Simulation summary

According to transition-state theory on RPBE//r2SCAN+rVV10, the etch step (*N)2(*NH)SiF + HF(g) → (*N)2SiF2···*NH2 (HF adding across the Si-N back bond (to *NH), with a neighbouring group of the surface as the proton's relay) on β-Si3N4(0001) with 6.0 OH and 6.0 NH per nm² (1.50 nm² cell) (remark: r2SCAN+rVV10 missed its lab check on barriers; the surface is metastable, as it has a lower form) has a log10 of the rate constant of crossing the barrier in s⁻¹ (from the adsorbed state, 25 °C) of -11.6 and a log10 of the rate constant of crossing the barrier in s⁻¹ (from the adsorbed state, 250 °C) of -1.5.

At the transition-state theory on HSE06-D3(BJ)//r2SCAN+rVV10 level, the etch step (*O)SiF3 + HF(g) + H2O(g) → *OH + H2O(g) + SiF4(g) (HF breaking the last Si-O back bond, with H2O as the proton's relay; once the site has reacted with 2 HF) on a-SiO2 with a free-OH surface coverage of 1.4 groups/nm² (four-coordinate Si site, Si-F = 1.56/1.57/1.58 Å and Si-O = 1.59 Å in the initial state, 1.59 Å bond dissociates, 1.45 nm² periodic cell) (remark: r2SCAN+rVV10 missed its lab check on barriers; one patch of a glass that a learned potential made; one site of one small amorphous model; the products lie above the transition state; the surface is metastable, as it has a lower form) shows a log10 of the rate constant of crossing the barrier in s⁻¹ (from the adsorbed state, 25 °C) of 3.3, a log10 of the rate constant of crossing the barrier in s⁻¹ (from the adsorbed state, 250 °C) of 6.6 and a log10 of the rate constant of crossing the barrier in s⁻¹ (from the adsorbed state, 600 °C) of 8.3.

According to transition-state theory on rev-vdW-DF2//r2SCAN+rVV10, the etch step (*Ge)2(*GeH)Ge(SH) + HF(g) + HF(g) → (*Ge)(*GeH)GeF(SH) + *GeH + HF(g) (HF breaking the Ge-Ge back bond, with a second HF as the proton's relay) on Ge(100)-(2×1), with one SH and one H on each dimer, and every SH on the same side of the row (at a site where one Ge atom starts bonded to S at 2.26, Ge at 2.45, Ge at 2.46, Ge at 2.50 Å, 1.28 nm² cell) (remark: r2SCAN+rVV10 missed its lab check on barriers) has a log10 of the rate constant of crossing the barrier in s⁻¹ (from the adsorbed state, 25 °C) of -8.3, a log10 of the rate constant of crossing the barrier in s⁻¹ (from the adsorbed state, 250 °C) of 0.8 and a log10 of the rate constant of crossing the barrier in s⁻¹ (from the adsorbed state, 600 °C) of 5.6.

According to transition-state theory on rev-vdW-DF2//r2SCAN+rVV10, the reaction Si-H* + SiH3(NiPr2) → Si-NiPr2* + SiH4 (ligand's swap with surface hydrogen) on dimerized silicon (100)-(2×1) with one Si–H bond per dimer atom (simulation box cross-sectional area: 1.18 nm2) (remark: not checked against measurements; a higher saddle may lie on the way) has a log10 of the rate constant of crossing the barrier in s⁻¹ (from the adsorbed state, 100 °C) of -8.7, a log10 of the rate constant of crossing the barrier in s⁻¹ (from the adsorbed state, 200 °C) of -4.2, a log10 of the rate constant of crossing the barrier in s⁻¹ (from the adsorbed state, 300 °C) of -1.4 and a log10 of the rate constant of crossing the barrier in s⁻¹ (from the adsorbed state, 400 °C) of 0.7.